Simulation summary

CaYCuSe2S in Cmcm was studied in DFT (r2SCAN), where its Vzz at the S nucleus equals 4.52 ×10²¹ V/m², its asymmetry parameter of the electric field gradient at S equals 0.75, its magnitude of e²qQ/h at the S site equals 7.59 MHz and its highest ν_NQR(S) equals 4.13 MHz.
Within r2SCAN+U+rVV10, Cl₄CrIn₂ in I4/mmm is found to have a degree of transport spin polarisation of 100 %.